DFT results

[r²SCAN] BLi3O8P2 [No. 2], for T = 300 K: phononic part of the thermal conductivity = 3.3 W/m-K, lattice contribution to thermal conductivity in the isotopically pure limit = 3.3 W/m-K, κ_lat (grain size 100 nm) = 2.7 W/m-K, lattice contribution to the thermal diffusivity = 1.3 mm²/s, isochoric volumetric heat capacity = 2.52 MJ/(m³ K), anharmonic phonon linewidth as a percentage of phonon frequency (weighted by heat capacity) = 3.6
[r²SCAN] Sr2VO4Cl [Pbcm]: rms vibrational amplitude of Sr in the a direction at 298 K = 0.094 Å, rms displacement u_rms of Sr along [010] at T = 298 K = 0.085 Å, r.m.s. amplitude of thermal vibration of Sr along the c-axis at T = 298 K = 0.096 Å, rms vibrational amplitude of V in the a direction at 298 K = 0.074 Å, rms displacement u_rms of V along [010] at T = 298 K = 0.074 Å, r.m.s. amplitude of thermal vibration of V along the c-axis at T = 298 K = 0.077 Å
[HSE06+SOC] HP-Bi2O3 [P31c], electrons: Seebeck coefficient S at T = 900 K and doping concentration 1e+18 cm⁻³ = -519 μV/K, Seebeck coefficient S at T = 900 K and doping concentration 1e+19 cm⁻³ = -324 μV/K, Seebeck coefficient S at T = 900 K and doping concentration 1e+20 cm⁻³ = -156 μV/K, Seebeck coefficient S at T = 900 K and doping concentration 1e+21 cm⁻³ = -84 μV/K
[r²SCAN] B2La3N3Ni2 [No. 139]: r.m.s. amplitude of thermal vibration of N along the c-axis at T = 298 K = 0.080 Å, N RMS displacement ⊥ c at 298 K = 0.087 Å